DFT results

[r2SCAN+SOC] Hf2PdZnGe2 [#26], Au-for-Zn substitution, substitution level 1/4: N(E) within ~0.4 eV of E_F = 0.448 states/eV per atom
[PBEsol] BaIrAl2In2 [#26]: N(E) within ~0.4 eV of E_F = 0.310 states/eV per atom, Hill-averaged shear modulus G_H = 36.90 GPa, Hill Young's modulus E_H = 92.30 GPa, maximum zone-centre phonon frequency ω_max of the modelled cell = 295.6 cm⁻¹, ΔE_mix vs. Pmma BaIrIn4 and Pmma BaIrAl4 = 62.78 meV per atom, isotropic Poisson ratio (VRH) = 0.251
[HSEsol] ZrTi3Zn8 [P3m1]: N(E) within ~0.4 eV of E_F = 0.348 states/eV per atom, electron spin polarization in an energy window around E_F = -9.64 %, largest local spin magnetic moment μ_spin = 1.523 μB
[LDA] L12 MnNi3 [Pm-3m]: N(E) within ~0.4 eV of E_F = 1.319 states/eV per atom, electron spin polarization in an energy window around E_F = 21.43 %, largest local spin magnetic moment μ_spin = 2.947 μB; vs measured: ordered moment = 3.2 μB (for Mn, ordered alloy)
[PBEsol] W2Ir3Co3 [#38], Ni-for-Ir substitution (site 1 of 2), substitution level 1/12: N(E) within ~0.4 eV of E_F = 0.739 states/eV per atom, electron spin polarization in an energy window around E_F = -1.31 %, total magnetic moment per cell = 4.291 μB, largest local spin magnetic moment μ_spin = 0.778 μB
[LDA] D019 Ti3Sn, Ni-for-Sn substitution, substitution level 1/6: N(E) within ~0.4 eV of E_F = 1.207 states/eV per atom
[PBEsol] ZnGeAs2 [#115], Al-for-Ge substitution, substitution level 1/8: N(E) within ~0.4 eV of E_F = 0.217 states/eV per atom
[HISS] Nb5Si4 [#193], neutral Si-site vacancy (8-fold site), cell size N_atoms = 36: N(E) within ~0.4 eV of E_F = 0.349 states/eV per atom
[r2SCAN] HfZrSe2Te2 [#6]: N(E) within ~0.4 eV of E_F = 0.157 states/eV per atom
[PBEsol] IrCo2 [#164], Ni-for-Co substitution (site 4 of 4), 4.17% Ni substitution (remark: not the ground state): N(E) within ~0.4 eV of E_F = 1.151 states/eV per atom, electron spin polarization in an energy window around E_F = -16.74 %, total magnetic moment per cell = 39.56 μB, largest local spin magnetic moment μ_spin = 1.722 μB
[rMS-RPBEl] Zr3N2S [#194]: N(E) within ~0.4 eV of E_F = 0.287 states/eV per atom
[r2SCAN+rVV10] Zr4CoPd [#124]: N(E) within ~0.4 eV of E_F = 1.045 states/eV per atom
[SCAN+rVV10] Fe3As [Pm-3n], Pb substituting for As, 1 in 8: N(E) within ~0.4 eV of E_F = 0.516 states/eV per atom, electron spin polarization in an energy window around E_F = -51.38 %, total magnetic moment per cell = 61.24 μB, largest local spin magnetic moment μ_spin = 2.604 μB
[r2SCAN] Mg3ScPt12 [P4/mmm], neutral Pt vacancy (site 2 of 5), 32-atom cell: N(E) within ~0.4 eV of E_F = 0.725 states/eV per atom
[HSE06] TiNi2Al3 [#123]: N(E) within ~0.4 eV of E_F = 0.378 states/eV per atom
[HSE06] TaRu3 [C2/m], neutral Ru vacancy (site 3 of 3), 32-atom cell: N(E) within ~0.4 eV of E_F = 0.787 states/eV per atom